First-principles data

Within vdW-DF3-opt1, Mo5S2Se6Te2 (space group P3m1) is found to have an enthalpy of formation of -0.45 eV atom⁻¹.